Relaxed structures from a DFT study of interstitial C at the coincidence interface of B20 CoSi(001) with TiN(001)

They can include metastable forms and reference structures, such as a clean host or a free molecule. Learned potentials proposed many of the starting structures, and made any amorphous part.

A periodic cell (CCo48N36Si48Ti36), relaxed in r2SCAN with the first 34 atoms held:
169
Lattice="8.7644 0 0 0 8.7644 0 0.3739 -0.2169 22.9423" pbc="T T T"
N 5.925 0.057 19.01
N 5.936 2.935 19.006
N 8.79 2.94 19.036
N 2.962 5.871 19.044
Ti 4.413 7.338 19.049
N 2.968 0.06 19.062
N 8.785 0.053 19.064
N 2.959 2.928 19.065
Ti 4.426 4.424 19.058
Ti 1.547 7.343 19.135
Ti 1.506 1.495 19.152
Ti 1.539 4.403 19.208
Ti 7.34 4.397 19.209
N 8.827 5.878 19.2
Ti 7.326 7.345 19.234
Ti 4.462 1.491 19.299
N 5.85 5.879 19.279
Ti 7.349 1.504 19.689
Co 0.425 5.918 21.166
Co 5.097 5.923 21.295
Si 8.553 8.206 21.546
Co 5.052 1.561 21.612
Si 8.507 3.62 21.563
Si 4.158 3.701 21.565
Si 4.182 8.142 21.558
Co 0.649 1.554 21.657
Si 2.824 1.479 22.137
Si 2.768 5.881 22.097
Si 7.205 1.49 22.332
Co 1.906 3.776 22.336
Si 7.161 5.866 22.259
Co 1.953 8.06 22.337
Co 6.333 3.729 22.407
Co 6.362 8.09 22.392
Co 3.72 3.018 0.728
Si 0.221 5.258 0.709
Si 4.597 5.258 0.697
Co 3.741 7.359 0.672
Co 8.144 7.362 0.671
Si 0.263 0.845 0.776
Si 4.616 0.844 0.771
Co 8.129 3.038 0.775
Si 1.59 3.053 1.533
Si 1.607 7.418 1.518
Si 5.988 7.429 1.544
Co 2.477 0.808 1.605
Co 6.867 0.81 1.617
Si 5.967 3.06 1.567
Co 2.466 5.202 1.576
Co 6.851 5.211 1.602
Co 0.271 1.736 2.892
Co 4.652 1.736 2.886
Si 3.775 3.89 2.923
Si 8.166 3.897 2.941
Co 0.267 6.125 2.87
Co 4.643 6.12 2.861
Si 3.781 8.256 2.918
Si 8.17 8.256 2.923
Si 2.411 1.695 3.731
Si 6.792 1.693 3.746
Si 2.41 6.08 3.721
Si 6.785 6.083 3.734
Co 1.54 3.942 3.784
Co 5.914 3.942 3.787
Co 1.542 8.311 3.775
Co 5.922 8.314 3.781
Si 0.207 0.869 5.108
Si 4.597 0.876 5.109
Co 3.723 3.023 5.058
Co 8.101 3.022 5.061
Si 0.21 5.27 5.101
Si 4.592 5.269 5.108
Co 3.727 7.408 5.063
Co 8.101 7.409 5.063
Co 2.452 0.83 5.948
Si 1.58 3.072 5.907
Si 5.958 3.077 5.916
Si 1.583 7.458 5.917
Si 5.959 7.463 5.933
Co 6.825 0.827 5.984
Co 2.446 5.229 5.956
Co 6.824 5.242 5.963
Co 0.266 1.749 7.23
Co 4.651 1.758 7.239
Co 0.236 6.152 7.233
Co 4.644 6.153 7.249
Si 3.756 3.92 7.289
Si 8.133 3.904 7.257
Si 3.779 8.298 7.323
Si 8.142 8.28 7.333
Si 2.42 1.679 8.059
Si 6.763 1.694 8.131
Co 1.51 3.959 8.112
Co 5.888 3.984 8.102
Si 2.392 6.119 8.091
Si 6.773 6.122 8.138
Co 1.521 8.331 8.129
Co 5.917 8.348 8.198
Co 8.074 3.021 9.338
Co 3.689 3.002 9.387
Si 0.155 5.252 9.444
Co 3.723 7.419 9.43
Co 8.157 7.412 9.52
Si 0.191 0.877 9.569
Si 4.579 5.289 9.634
Si 4.607 0.867 9.692
Si 1.489 2.934 10.111
Si 5.855 3.057 10.135
Co 2.397 0.844 10.266
Co 2.372 5.239 10.261
Co 6.809 5.185 10.291
Si 5.985 7.417 10.324
Si 1.605 7.454 10.322
Co 6.846 0.968 10.521
C 1.354 4.216 11.527
Ti 8.811 5.886 12.143
Ti 3.051 2.888 12.24
Ti 8.856 0.013 12.257
N 7.365 1.44 12.522
Ti 3.042 5.881 12.578
Ti 5.932 5.891 12.649
Ti 2.993 0.028 12.664
Ti 5.898 -0.035 12.688
N 4.44 1.489 12.743
Ti 5.907 2.926 12.701
Ti 8.794 2.947 12.661
N 7.412 4.437 12.744
N 1.51 7.3 12.729
N 4.409 7.309 12.749
N 1.499 1.497 12.797
N 4.442 4.394 12.768
N 7.454 7.311 12.803
N 1.575 4.379 12.884
N 2.97 0.022 14.793
N 5.915 0.018 14.796
N 8.831 0.021 14.827
Ti 7.379 1.449 14.776
Ti 1.513 1.484 14.801
Ti 4.418 1.5 14.813
N 5.913 2.94 14.8
N 8.81 2.934 14.803
Ti 4.423 4.391 14.84
Ti 7.38 4.423 14.824
N 2.974 5.865 14.817
N 5.915 5.861 14.83
Ti 1.498 7.32 14.839
Ti 7.409 7.315 14.81
N 2.977 2.934 14.856
Ti 1.519 4.397 14.89
N 8.833 5.858 14.93
Ti 4.456 7.325 14.85
N 7.364 1.486 16.901
Ti 2.983 0.036 16.967
Ti 8.788 0.035 17.034
Ti 5.921 0.055 16.969
N 1.504 1.486 17.003
N 4.444 1.49 16.997
Ti 2.989 2.942 17.012
Ti 5.914 2.922 16.966
Ti 8.79 2.936 17.009
N 1.508 4.403 17.04
N 4.442 4.403 16.986
N 7.361 4.414 17.038
Ti 2.964 5.866 16.976
Ti 5.907 5.868 16.991
N 1.505 7.338 17.032
N 4.442 7.332 16.983
N 7.36 7.328 17.049
Ti 8.816 5.874 17.068

A slab (CCo48N36Si48Ti36, net moment 1.4 μB), relaxed in r2SCAN with the first 34 atoms held:
169
Lattice="8.7644 0 0 0 8.7644 0 0 0 33.68" pbc="T T F"
N 5.925 0.057 12.906
N 0.026 2.94 12.932
N 5.936 2.935 12.901
N 2.962 5.871 12.94
Ti 4.413 7.338 12.945
N 0.021 0.053 12.96
N 2.968 0.06 12.958
Ti 1.506 1.495 13.048
N 2.959 2.928 12.961
Ti 4.426 4.424 12.954
Ti 1.547 7.343 13.03
Ti 1.539 4.403 13.104
Ti 7.34 4.397 13.105
N 0.063 5.878 13.096
Ti 7.326 7.345 13.13
Ti 4.462 1.491 13.195
N 5.85 5.879 13.174
Ti 7.349 1.504 13.584
Co 0.425 5.918 15.061
Co 5.097 5.923 15.191
Si 8.553 8.206 15.441
Co 5.052 1.561 15.507
Si 8.507 3.62 15.458
Si 4.158 3.701 15.461
Si 4.182 8.142 15.454
Co 0.649 1.554 15.553
Si 2.824 1.479 16.033
Si 2.768 5.881 15.992
Si 7.205 1.49 16.228
Co 1.906 3.776 16.232
Si 7.161 5.866 16.155
Co 1.953 8.06 16.233
Co 6.333 3.729 16.303
Co 6.362 8.09 16.288
N 1.507 1.491 6.53
N 4.427 1.491 6.511
N 7.35 1.491 6.497
N 1.508 4.416 6.54
N 4.425 4.415 6.543
N 7.35 4.418 6.538
N 1.507 7.332 6.548
N 4.426 7.333 6.54
N 7.351 7.33 6.538
Ti 0.046 0.029 6.705
Ti 2.965 0.033 6.708
Ti 5.89 0.027 6.698
Ti 0.046 2.954 6.702
Ti 2.965 2.951 6.707
Ti 5.89 2.956 6.698
Ti 0.041 5.873 6.743
Ti 2.966 5.874 6.726
Ti 5.894 5.874 6.731
N 0.044 0.033 8.723
N 2.967 0.032 8.712
N 5.893 0.035 8.708
Ti 1.501 1.492 8.748
Ti 4.428 1.493 8.713
Ti 7.356 1.493 8.695
N 0.044 2.95 8.72
N 5.892 2.949 8.708
N 2.967 2.952 8.715
Ti 1.499 4.407 8.75
N 2.966 5.873 8.719
N 5.892 5.874 8.748
Ti 7.353 7.336 8.746
Ti 4.432 4.408 8.768
Ti 7.353 4.411 8.75
N 0.046 5.874 8.773
Ti 1.499 7.339 8.771
Ti 4.432 7.339 8.764
N 7.356 1.493 10.832
Ti 2.951 5.87 10.845
Ti 0.013 0.044 10.902
Ti 2.979 0.044 10.859
Ti 5.912 0.062 10.865
N 1.498 1.492 10.894
N 4.434 1.495 10.885
Ti 0.022 2.945 10.894
Ti 2.973 2.945 10.868
Ti 5.915 2.921 10.864
N 1.499 4.406 10.939
N 4.437 4.409 10.883
N 7.35 4.418 10.933
Ti 0.044 5.871 10.917
Ti 5.898 5.877 10.879
N 1.497 7.345 10.931
N 4.436 7.34 10.878
N 7.35 7.331 10.938
Co 4.11 7.135 17.518
Co 8.518 7.138 17.516
Si 0.64 0.621 17.62
Si 4.992 0.62 17.614
Co 4.092 2.793 17.576
Co 8.498 2.812 17.622
Si 0.597 5.03 17.561
Si 4.971 5.031 17.554
Si 1.966 2.822 18.387
Si 6.342 2.828 18.421
Co 2.844 4.965 18.432
Si 1.979 7.187 18.371
Si 6.363 7.198 18.394
Co 2.859 0.565 18.459
Co 7.25 0.571 18.468
Co 7.23 4.972 18.452
Co 0.659 1.496 19.748
Co 5.036 1.496 19.742
Co 0.651 5.885 19.73
Co 5.031 5.882 19.722
Si 4.158 3.651 19.785
Si 8.55 3.656 19.804
Si 4.166 8.018 19.783
Si 8.556 8.017 19.787
Si 2.798 1.45 20.599
Si 7.18 1.448 20.608
Si 2.793 5.833 20.589
Si 7.175 5.835 20.602
Co 1.931 8.068 20.646
Co 6.311 8.067 20.645
Co 1.927 3.698 20.653
Co 6.303 3.696 20.652
Co 4.111 2.774 21.925
Co 8.495 2.768 21.93
Co 4.108 7.153 21.927
Co 8.498 7.153 21.932
Si 0.606 0.62 21.982
Si 4.989 0.627 21.975
Si 0.605 5.017 21.983
Si 4.983 5.017 21.976
Co 2.847 0.582 22.845
Si 1.973 2.82 22.781
Si 6.352 2.82 22.784
Co 2.842 4.974 22.848
Si 1.97 7.207 22.802
Si 6.36 7.199 22.789
Co 7.227 0.571 22.853
Co 7.222 4.965 22.852
Co 0.668 1.498 24.122
Co 5.047 1.517 24.117
Co 0.654 5.887 24.14
Co 5.044 5.902 24.124
Si 8.527 3.624 24.165
Si 4.16 3.664 24.177
Si 4.167 8.042 24.184
Si 8.548 8.021 24.226
Si 7.162 1.433 24.994
Si 2.798 1.466 24.985
Co 1.91 3.68 24.995
Co 6.279 3.675 25.018
Si 7.166 5.827 25.019
Si 2.781 5.851 25.014
Co 6.314 8.038 25.021
Co 1.914 8.076 25.051
Co 8.503 2.713 26.285
Co 4.143 2.779 26.285
Co 4.16 7.158 26.281
Co 8.559 7.038 26.398
Si 5.059 0.634 26.54
Si 0.53 4.796 26.457
Si 4.967 5 26.549
Si 0.675 0.619 26.605
Co 7.232 0.525 27.118
Co 2.893 0.668 27.131
Co 7.134 4.915 27.15
Si 1.986 2.75 27.167
Si 6.369 2.724 27.177
Co 2.755 4.939 27.157
Si 6.341 7.14 27.195
Si 2.22 7.393 27.363
C 1.09 6.053 27.633

A slab (CCo48N36Si48Ti36, net moment 0.7 μB), relaxed in r2SCAN with the first 34 atoms held:
169
Lattice="8.7644 0 0 0 8.7644 0 0 0 33.68" pbc="T T F"
N 5.925 0.057 12.906
N 0.026 2.94 12.932
N 5.936 2.935 12.901
N 2.962 5.871 12.94
Ti 4.413 7.338 12.945
N 0.021 0.053 12.96
N 2.968 0.06 12.958
Ti 1.506 1.495 13.048
N 2.959 2.928 12.961
Ti 4.426 4.424 12.954
Ti 1.547 7.343 13.03
Ti 1.539 4.403 13.104
Ti 7.34 4.397 13.105
N 0.063 5.878 13.096
Ti 7.326 7.345 13.13
Ti 4.462 1.491 13.195
N 5.85 5.879 13.174
Ti 7.349 1.504 13.584
Co 0.425 5.918 15.061
Co 5.097 5.923 15.191
Si 8.553 8.206 15.441
Co 5.052 1.561 15.507
Si 8.507 3.62 15.458
Si 4.158 3.701 15.461
Si 4.182 8.142 15.454
Co 0.649 1.554 15.553
Si 2.824 1.479 16.033
Si 2.768 5.881 15.992
Si 7.205 1.49 16.228
Co 1.906 3.776 16.232
Si 7.161 5.866 16.155
Co 1.953 8.06 16.233
Co 6.333 3.729 16.303
Co 6.362 8.09 16.288
N 1.508 1.493 6.53
N 4.429 1.494 6.511
N 7.351 1.493 6.497
N 1.51 4.418 6.54
N 4.427 4.417 6.543
N 7.352 4.42 6.538
N 1.509 7.334 6.548
N 4.427 7.335 6.54
N 7.352 7.333 6.538
Ti 0.047 0.031 6.705
Ti 2.967 0.035 6.708
Ti 5.892 0.029 6.698
Ti 0.048 2.956 6.702
Ti 2.967 2.953 6.707
Ti 5.892 2.958 6.698
Ti 0.043 5.875 6.743
Ti 2.967 5.876 6.726
Ti 5.896 5.876 6.731
N 0.045 0.035 8.723
N 2.968 0.034 8.712
N 5.894 0.037 8.708
Ti 1.502 1.494 8.748
Ti 4.429 1.495 8.713
Ti 7.358 1.495 8.695
N 0.045 2.951 8.72
N 2.969 2.954 8.715
N 5.894 2.951 8.708
Ti 1.5 4.409 8.75
N 2.967 5.875 8.719
N 5.893 5.876 8.748
Ti 7.354 7.338 8.746
Ti 4.434 4.41 8.768
Ti 7.354 4.413 8.75
N 0.047 5.876 8.773
Ti 1.501 7.341 8.771
Ti 4.434 7.341 8.764
N 7.357 1.494 10.832
Ti 2.952 5.871 10.845
Ti 0.014 0.045 10.902
Ti 2.98 0.045 10.86
Ti 5.913 0.063 10.866
N 1.499 1.493 10.894
N 4.435 1.496 10.885
Ti 0.023 2.946 10.894
Ti 2.973 2.946 10.868
Ti 5.915 2.923 10.864
N 1.5 4.407 10.939
N 4.437 4.41 10.883
N 7.351 4.419 10.933
Ti 0.044 5.872 10.917
Ti 5.899 5.878 10.879
N 1.498 7.346 10.931
N 4.436 7.34 10.878
N 7.351 7.332 10.938
Co 4.11 7.136 17.518
Co 8.518 7.138 17.516
Si 0.64 0.621 17.62
Si 4.992 0.62 17.615
Co 4.092 2.793 17.576
Co 8.499 2.812 17.622
Si 0.597 5.03 17.561
Si 4.971 5.03 17.554
Si 1.966 2.823 18.389
Si 6.342 2.828 18.421
Co 2.844 4.964 18.432
Si 1.979 7.187 18.371
Si 6.363 7.199 18.394
Co 2.859 0.565 18.46
Co 7.251 0.572 18.468
Co 7.231 4.972 18.453
Co 0.66 1.499 19.748
Co 5.036 1.497 19.742
Co 0.652 5.884 19.729
Co 5.029 5.88 19.721
Si 4.157 3.648 19.787
Si 8.553 3.656 19.806
Si 4.166 8.018 19.782
Si 8.556 8.018 19.785
Si 2.799 1.449 20.604
Si 7.183 1.453 20.609
Si 2.794 5.83 20.588
Si 7.173 5.836 20.6
Co 1.929 8.069 20.645
Co 6.311 8.071 20.641
Co 1.93 3.695 20.66
Co 6.304 3.695 20.652
Co 4.109 2.772 21.932
Co 8.501 2.776 21.937
Co 4.107 7.151 21.921
Co 8.5 7.155 21.925
Si 0.613 0.632 21.984
Si 4.987 0.627 21.976
Si 0.604 5.015 21.979
Si 4.98 5.01 21.973
Co 7.228 0.585 22.847
Si 1.98 2.819 22.809
Si 6.358 2.826 22.788
Co 7.222 4.97 22.843
Si 1.973 7.202 22.787
Si 6.354 7.205 22.78
Co 2.848 0.586 22.857
Co 2.838 4.952 22.856
Co 0.677 1.52 24.139
Co 5.062 1.51 24.114
Co 0.656 5.881 24.132
Co 5.041 5.889 24.11
Si 4.156 3.638 24.197
Si 8.546 3.658 24.186
Si 4.163 8.034 24.19
Si 8.55 8.046 24.173
Si 2.786 1.433 25.05
Si 7.176 1.449 25.01
Co 6.293 3.686 25.013
Si 2.803 5.839 24.977
Si 7.15 5.848 24.989
Co 1.915 8.05 24.978
Co 6.3 8.063 25.009
Co 1.937 3.662 25.09
Co 4.211 2.716 26.291
Co 8.497 2.808 26.303
Co 4.159 7.107 26.29
Co 8.507 7.179 26.283
Si 0.573 5.161 26.438
Si 0.697 0.615 26.562
Si 5.066 0.556 26.601
Si 5.008 4.972 26.555
Co 2.883 0.455 27.104
Co 7.249 0.555 27.137
C 1.301 3.645 27.119
Co 2.812 4.934 27.105
Co 7.17 4.947 27.12
Si 6.377 2.748 27.184
Si 1.998 7.155 27.154
Si 6.384 7.165 27.195
Si 2.511 2.47 27.711

A slab (CCo48N36Si48Ti36, net moment 0.7 μB), relaxed in r2SCAN with the first 34 atoms held:
169
Lattice="8.7644 0 0 0 8.7644 0 0 0 33.68" pbc="T T F"
N 5.925 0.057 12.906
N 0.026 2.94 12.932
N 5.936 2.935 12.901
N 2.962 5.871 12.94
Ti 4.413 7.338 12.945
N 0.021 0.053 12.96
N 2.968 0.06 12.958
Ti 1.506 1.495 13.048
N 2.959 2.928 12.961
Ti 4.426 4.424 12.954
Ti 1.547 7.343 13.03
Ti 1.539 4.403 13.104
Ti 7.34 4.397 13.105
N 0.063 5.878 13.096
Ti 7.326 7.345 13.13
Ti 4.462 1.491 13.195
N 5.85 5.879 13.174
Ti 7.349 1.504 13.584
Co 0.425 5.918 15.061
Co 5.097 5.923 15.191
Si 8.553 8.206 15.441
Co 5.052 1.561 15.507
Si 8.507 3.62 15.458
Si 4.158 3.701 15.461
Si 4.182 8.142 15.454
Co 0.649 1.554 15.553
Si 2.824 1.479 16.033
Si 2.768 5.881 15.992
Si 7.205 1.49 16.228
Co 1.906 3.776 16.232
Si 7.161 5.866 16.155
Co 1.953 8.06 16.233
Co 6.333 3.729 16.303
Co 6.362 8.09 16.288
C 1.519 4.431 5.482
N 4.426 1.504 6.501
N 7.359 1.504 6.49
N 4.426 7.337 6.531
N 7.359 7.333 6.526
N 1.512 1.486 6.555
Ti 0.031 2.945 6.595
Ti 2.986 2.945 6.596
N 4.443 4.422 6.567
N 7.344 4.424 6.561
Ti 0.032 5.895 6.621
Ti 2.986 5.896 6.607
N 1.513 7.35 6.573
Ti 0.053 0.036 6.702
Ti 2.967 0.041 6.706
Ti 5.895 0.035 6.7
Ti 5.894 2.968 6.696
Ti 5.899 5.878 6.728
N 1.509 4.421 6.832
N 0.053 0.038 8.717
N 2.968 0.038 8.706
N 5.896 0.039 8.71
Ti 1.503 1.51 8.747
Ti 4.444 1.494 8.713
Ti 7.351 1.488 8.695
N 2.977 2.948 8.693
N 0.043 2.95 8.694
N 5.896 2.96 8.704
Ti 1.51 4.418 8.738
Ti 7.369 4.416 8.747
N 0.043 5.884 8.742
N 2.976 5.888 8.696
N 5.896 5.875 8.741
Ti 7.353 7.352 8.744
Ti 4.416 4.414 8.765
Ti 1.504 7.327 8.768
Ti 4.441 7.348 8.767
N 7.362 1.499 10.824
Ti 0.019 0.045 10.893
Ti 2.976 0.046 10.853
Ti 5.912 0.063 10.852
N 1.5 1.497 10.895
N 4.433 1.5 10.879
Ti 0.02 2.946 10.921
Ti 2.98 2.948 10.895
Ti 5.916 2.928 10.86
N 1.499 4.409 10.918
N 4.439 4.412 10.882
N 7.353 4.421 10.935
Ti 2.957 5.874 10.874
Ti 5.902 5.876 10.861
N 1.5 7.345 10.931
N 4.435 7.339 10.873
N 7.355 7.33 10.93
Ti 0.045 5.876 10.959
Co 4.109 7.136 17.517
Co 8.517 7.139 17.517
Si 0.64 0.621 17.62
Si 4.993 0.62 17.615
Co 4.091 2.793 17.576
Co 8.498 2.813 17.622
Si 0.597 5.031 17.562
Si 4.972 5.03 17.555
Si 1.966 2.822 18.388
Si 6.342 2.828 18.422
Co 2.844 4.965 18.432
Si 1.979 7.187 18.371
Si 6.363 7.199 18.395
Co 2.86 0.564 18.46
Co 7.25 0.572 18.469
Co 7.231 4.973 18.453
Co 0.66 1.498 19.747
Co 5.036 1.497 19.743
Co 0.652 5.885 19.73
Co 5.031 5.882 19.721
Si 4.158 3.65 19.787
Si 8.551 3.657 19.805
Si 4.167 8.018 19.784
Si 8.556 8.018 19.786
Si 2.798 1.45 20.602
Si 7.18 1.451 20.61
Si 2.794 5.832 20.589
Si 7.174 5.835 20.602
Co 1.929 8.069 20.645
Co 6.311 8.069 20.647
Co 1.929 3.697 20.655
Co 6.304 3.696 20.656
Co 4.109 2.773 21.931
Co 8.492 2.774 21.934
Co 4.11 7.152 21.926
Co 8.494 7.154 21.929
Si 0.606 0.628 21.981
Si 4.987 0.627 21.98
Si 0.606 5.016 21.981
Si 4.983 5.015 21.978
Co 2.844 0.582 22.849
Co 7.225 0.581 22.849
Si 1.974 2.823 22.793
Si 6.354 2.823 22.794
Co 2.843 4.966 22.849
Co 7.225 4.967 22.849
Si 1.974 7.204 22.79
Si 6.355 7.204 22.791
Co 0.663 1.511 24.123
Co 5.045 1.511 24.122
Co 0.664 5.894 24.124
Co 5.045 5.893 24.123
Si 4.154 3.651 24.195
Si 8.537 3.651 24.195
Si 4.155 8.031 24.194
Si 8.537 8.032 24.195
Si 2.788 1.446 25.009
Si 7.17 1.446 25.009
Co 1.907 3.675 25.018
Co 6.289 3.675 25.018
Si 2.788 5.829 25.009
Si 7.17 5.829 25.009
Co 1.907 8.056 25.018
Co 6.289 8.057 25.017
Co 4.149 2.742 26.295
Co 8.531 2.742 26.296
Co 4.149 7.124 26.296
Co 8.531 7.125 26.296
Si 0.638 0.596 26.559
Si 5.02 0.596 26.56
Si 0.638 4.978 26.559
Si 5.02 4.978 26.559
Co 2.826 0.536 27.134
Co 7.208 0.536 27.134
Co 2.826 4.918 27.134
Co 7.208 4.918 27.134
Si 2.006 2.744 27.18
Si 6.389 2.744 27.18
Si 2.007 7.127 27.18
Si 6.389 7.127 27.18

A slab (CCo48N36Si48Ti36, net moment 0.8 μB), relaxed in r2SCAN with the first 34 atoms held:
169
Lattice="8.7644 0 0 0 8.7644 0 0 0 33.68" pbc="T T F"
N 5.925 0.057 12.906
N 0.026 2.94 12.932
N 5.936 2.935 12.901
N 2.962 5.871 12.94
Ti 4.413 7.338 12.945
N 0.021 0.053 12.96
N 2.968 0.06 12.958
Ti 1.506 1.495 13.048
N 2.959 2.928 12.961
Ti 4.426 4.424 12.954
Ti 1.547 7.343 13.03
Ti 1.539 4.403 13.104
Ti 7.34 4.397 13.105
N 0.063 5.878 13.096
Ti 7.326 7.345 13.13
Ti 4.462 1.491 13.195
N 5.85 5.879 13.174
Ti 7.349 1.504 13.584
Co 0.425 5.918 15.061
Co 5.097 5.923 15.191
Si 8.553 8.206 15.441
Co 5.052 1.561 15.507
Si 8.507 3.62 15.458
Si 4.158 3.701 15.461
Si 4.182 8.142 15.454
Co 0.649 1.554 15.553
Si 2.824 1.479 16.033
Si 2.768 5.881 15.992
Si 7.205 1.49 16.228
Co 1.906 3.776 16.232
Si 7.161 5.866 16.155
Co 1.953 8.06 16.233
Co 6.333 3.729 16.303
Co 6.362 8.09 16.288
C 7.373 1.494 5.421
N 4.424 1.493 6.53
N 1.51 4.415 6.532
N 4.433 4.415 6.535
N 1.51 7.336 6.539
N 4.433 7.337 6.533
Ti 0.077 0.008 6.598
Ti 5.867 0.003 6.598
N 1.521 1.493 6.556
Ti 0.077 2.98 6.594
Ti 5.869 2.984 6.601
N 7.355 4.427 6.559
N 7.355 7.326 6.56
Ti 2.972 0.039 6.707
Ti 2.972 2.948 6.707
Ti 0.042 5.875 6.741
Ti 2.97 5.875 6.73
Ti 5.902 5.876 6.73
N 7.355 1.493 6.755
N 0.054 0.03 8.687
N 2.97 0.035 8.707
N 5.89 0.029 8.679
Ti 4.441 1.495 8.715
Ti 7.359 1.493 8.662
N 0.054 2.956 8.683
N 2.971 2.953 8.711
N 5.89 2.957 8.677
N 2.969 5.875 8.717
N 5.896 5.876 8.74
Ti 1.499 1.493 8.753
Ti 1.506 4.415 8.753
Ti 4.433 4.413 8.772
Ti 7.357 4.407 8.756
N 0.049 5.876 8.765
Ti 1.504 7.337 8.776
Ti 4.432 7.337 8.766
Ti 7.357 7.345 8.751
N 7.359 1.494 10.801
Ti 2.953 5.871 10.832
Ti 0.017 0.041 10.925
Ti 2.981 0.051 10.851
Ti 5.911 0.06 10.887
N 1.497 1.493 10.896
N 4.44 1.496 10.889
Ti 2.974 2.94 10.859
Ti 5.913 2.926 10.883
Ti 0.026 2.95 10.918
N 1.498 4.404 10.933
N 4.442 4.408 10.88
N 7.352 4.416 10.938
Ti 0.039 5.872 10.901
Ti 5.907 5.878 10.862
N 1.497 7.349 10.927
N 4.442 7.344 10.875
N 7.352 7.336 10.943
Co 4.11 7.136 17.517
Co 8.518 7.139 17.515
Si 0.64 0.621 17.62
Si 4.994 0.621 17.614
Co 4.092 2.793 17.576
Co 8.498 2.813 17.622
Si 0.596 5.03 17.561
Si 4.972 5.03 17.554
Si 1.966 2.823 18.388
Si 6.342 2.828 18.422
Co 2.845 4.965 18.431
Si 1.979 7.187 18.371
Si 6.364 7.198 18.394
Co 2.86 0.564 18.459
Co 7.251 0.571 18.468
Co 7.231 4.972 18.453
Co 0.66 1.498 19.747
Co 5.036 1.496 19.743
Co 0.653 5.885 19.729
Co 5.031 5.882 19.721
Si 4.159 3.65 19.786
Si 8.552 3.657 19.804
Si 4.168 8.018 19.783
Si 8.557 8.018 19.785
Si 2.799 1.449 20.602
Si 7.181 1.45 20.609
Si 2.795 5.832 20.589
Si 7.175 5.835 20.601
Co 1.93 8.069 20.644
Co 6.312 8.069 20.645
Co 1.93 3.696 20.654
Co 6.304 3.696 20.655
Co 4.11 2.772 21.93
Co 8.493 2.773 21.933
Co 4.111 7.152 21.925
Co 8.495 7.154 21.928
Si 0.607 0.628 21.98
Si 4.987 0.627 21.979
Si 0.606 5.015 21.98
Si 4.984 5.014 21.977
Co 2.845 0.581 22.848
Co 7.226 0.581 22.848
Si 1.974 2.822 22.792
Si 6.355 2.823 22.793
Co 2.844 4.966 22.848
Co 7.226 4.966 22.848
Si 1.975 7.204 22.789
Si 6.356 7.204 22.79
Co 0.664 1.51 24.122
Co 5.046 1.51 24.121
Co 0.664 5.893 24.123
Co 5.046 5.893 24.122
Si 4.155 3.65 24.193
Si 8.538 3.65 24.194
Si 4.155 8.03 24.193
Si 8.538 8.031 24.193
Si 2.789 1.446 25.008
Si 7.171 1.446 25.007
Co 1.908 3.674 25.017
Co 6.29 3.674 25.017
Si 2.789 5.828 25.008
Si 7.171 5.828 25.007
Co 1.908 8.056 25.016
Co 6.29 8.056 25.016
Co 4.149 2.741 26.294
Co 8.532 2.742 26.294
Co 4.15 7.124 26.294
Co 8.532 7.124 26.294
Si 0.639 0.596 26.558
Si 5.021 0.595 26.558
Si 0.639 4.978 26.558
Si 5.021 4.978 26.558
Co 2.827 0.535 27.133
Co 7.209 0.535 27.133
Co 2.827 4.918 27.133
Co 7.209 4.918 27.133
Si 2.007 2.744 27.179
Si 6.39 2.744 27.179
Si 2.008 7.126 27.179
Si 6.39 7.126 27.179
